Computed values

two-step (AB) thermal ALD of W on single-crystal W(110), A = W(CO)6, B = H2, doses: 10 Pa for 2 s then 100 Pa for 10 s, with 5 s purges by a mean-field microkinetic model on RPBE//rev-vdW-DF2 (worse than guessing on published processes) (remark: this model missed its lab check; the model has no sink for the precursor's carbon, so any that stays limits growth; no growth of W; that may be false, as this functional puts deposition too far uphill) -> net growth per cycle of tungsten at a deposition temperature of 100 °C 0.00 atoms/nm², net growth per cycle of tungsten at a deposition temperature of 200 °C 0.00 atoms/nm², net growth per cycle of tungsten at a deposition temperature of 300 °C 0.00 atoms/nm², net growth per cycle of tungsten at a deposition temperature of 400 °C 0.00 atoms/nm²